Simulation summary

Al4Sb3P (space group No. 215), Si atom occupying a Sb lattice site (Si_Sb), 16.7% Si doping | DFT (PBEsol) | theoretical maximum gap around the Fermi energy: 0.561 eV | theoretical energy separation between the highest filled and lowest empty states: 0.000 eV
InNH5OF4 (space group No. 2), neutral vacancy on the F sublattice (V_F) (site 1 of 4), 24 atoms per supercell | r²SCAN0 | theoretical maximum gap around the Fermi energy: 3.882 eV | theoretical energy separation between the highest filled and lowest empty states: 2.296 eV | total spin moment ms of the cell: 0.996 μB | max. atomic spin moment ms: 0.399 μB
Hf2GeSiO8 (space group Cmmm), neutral H interstitial, 24-atom cell | optB86b-vdW | theoretical maximum gap around the Fermi energy: 1.647 eV | theoretical energy separation between the highest filled and lowest empty states: 0.000 eV
Sr3Ga3Si2SbO14 (space group No. 150), Cd atom occupying a Ga lattice site (Cd_Ga), 11.1% Cd doping | HSE06 hybrid DFT | theoretical maximum gap around the Fermi energy: 3.901 eV | theoretical energy separation between the highest filled and lowest empty states: 1.109 eV | total spin moment ms of the cell: 1 μB | max. atomic spin moment ms: 0.253 μB